First-principles data

- a-InGaZnO4 cooled at a rate of 3 × 10¹² K/s, Zn atom (bonded to 4 O; 3.73 Å from the defect) at an O vacancy holding one H (charge -1; as H on metal; the missing O was bonded to 1 In, 1 Ga and 2 Zn; nearest metals Ga at 1.2 Å, Ga at 1.7 Å, Ga at 2.8 Å, Zn at 3.0 Å and In at 3.3 Å): LAK on r2SCAN geometries (remark: such values missed their lab check; a learned potential made the glass; it may ionize in a larger cell; metals trap two of the electrons, and in HSE06 such forms are almost never as stable as charge +1) quadrupole coupling C_Q of ⁶⁷Zn -21.9 MHz